Within HSE06 on r2SCAN geometries, an In atom (bonded to 4 O; to 5 O without the defect; 2.28 Å from the defect) at an O vacancy (charge +2; the missing O was bonded to 2 In and 2 Zn; nearest metals Zn at 1.9 Å, Zn at 2.3 Å, In at 2.3 Å, In at 3.0 Å and Zn at 3.3 Å) in underdense amorphous InGaZnO4 of density 4.75 g/cm³ (remark: such values missed their lab check, which had only other elements; a learned potential made the glass; the structure isn't a minimum in HSE06; includes a lasting rearrangement of the glass) is found to have a quadrupole coupling C_Q of ¹¹⁵In of -193 MHz.